DFT results

SrZrSi2O7 (C2) by DFT (PBEsol) => isotropic aggregate VS 3.833 km/s, θD from elastic constants 544.5 K